Computed values

We ran LDA on Y2Se3 (diyttrium triselenide) in P-3m1, no. 164 and found that its cell volume per atom is 25.0 A^3/atom.
We ran PBEsol on BaZn4La in F-43m, no. 216 and found that its bulk resistivity at room temperature is 100.1 μΩ-cm.